Ag1 P2 Sc1 Se6 (P-31c, no. 163) by r2SCAN-L (remark: doubtful: it includes the strain energy of another functional's geometry) → E_form -0.58 eV/atom
Cl1 Hg2 N1 (P6₃/mmc, no. 194) by PBEsol → ⟨ε_∞⟩ 4.624, direction-averaged n(0) 2.150